RPBE predicts that HfMg2O6Ti (#123) has a mean electron effective mass of 0.28 electron masses. DFT (LDA) predicts that a sheet of InTe (P-6m2) (1 layer) has a hole mass (harmonic mean over directions) of 3.178 m_e. DFT-r2SCAN gives BiBr3GaLa2 (#123) a density of 5.553 g/cm³, a mean distance to the nearest neighbour of 2.992 Å, a lattice constant a of 6.339 Å, a lattice constant c of 5.924 Å, a mean distance from La to its 6 nearest neighbours of 3.100 Å and a mean distance from Bi to its 6 nearest neighbours of 3.100 Å. DFT-PBEsol gives a NiAs-type BiNi(10-10) slab (thickness t = 10.7 Å) a density of states within about 0.2 eV of the Fermi level of 0.687 states/eV per atom. MACE-MPA-0+D3(BJ) (machine-learned potential) gives a neutral Se interstitial in Mo4S6SeTe (#156) (36-atom cell, chemical potentials of the pure elements) a formation energy of 0.69 eV. DFT (LDA) gives Mg at the Al position (site 2 of 4) in Al7As4P3 (#5) (1 in every 14 substituted) (remark: doubtful: it includes the strain energy of another functional's geometry) a substitution energy of 1.06 eV. DFT-PBEsol gives TiWSi4 (F222) a volume of 13.5 Å³ per atom. DFT-PBE predicts that Sb at the Pb position in HfO6Pb2Ti (#99) (1 in every 8 substituted) (remark: doubtful: the moment doesn't fit the electron count, so bands are partly filled on this k-mesh) has a calculated widest gap near the Fermi level of 2.249 eV and a calculated gap between filled and empty levels of 0.000 eV.